Computed values

adsorbed W monomer on ML 1T-HfS₂; r²SCAN+rVV10; shortest distance to an S atom at the transition state of the lowest-barrier hop 2.31 Å; hTS of the easiest hop (zero at the clean surface's outermost atom) -0.01 Å; Bader partial charge at the lowest-barrier hop's transition state 0.62 e; absolute Hirshfeld spin moment of the adatom at the saddle point of the easiest hop 0.00 μB